DFT results

Q: What does MACE-MPA-0 (machine-learned potential) give for orthorhombic Nb1 Si8 Ti4 Zr3 (space group Pmm2) (+0.8% biaxial strain parallel to (001))?
A: The average volume per atom is 16.2 Å3/atom.

Q: What does DFT-PBEsol give for tetragonal Ba1 Ca1 Hf2 O6 (space group I-42m)?
A: The a-axis length is 5.710 Å, the lattice parameter c is 8.298 Å, the ρ is 7.737 g/cm^3, the mean nearest-neighbour (NN) spacing is 2.180 Å, the min. Hf–1NN distance is 2.075 Å and the largest Hf–ligand distance in the first coordination shell is 2.080 Å.

Q: What does DFT-PBE give for RbOH (space group Cmcm) (+1% biaxial strain in the (001) plane)?
A: The a-axis length is 4.262 Å, the b-axis length is 12.58 Å, the lattice parameter c is 4.199 Å, the ρ is 3.023 g/cm^3, the mean nearest-neighbour (NN) spacing is 1.574 Å and the min. Rb–1NN distance is 2.772 Å.
As measured, unstrained RbOH (B33, Cmcm) has a density of 3.203 g/cm³.

Task: estimate the DFT-PBEsol result for orthorhombic C3 Si5 (space group Amm2).
Answer: formation enthalpy 0.44 eV atom⁻¹